Simulation summary

1. [Fe(C$_4$H$_5$NO$_4$)(H$_2$O)$_3$]⁺ dissolved in water, octahedral, sextet, ligand bound by 1 amine N and 2 carboxyl O; ligand, in any protonation state: iminodiacetate: B3LYP-D4/C-PCM with no outer waters bond distance between the iron centre and the carboxyl O donor atom 1.951 Å, Fe–N(amine) distance 2.182 Å, distance from Fe to the nearest coordinated water oxygen 2.082 Å, length of the longest iron–water bond 2.109 Å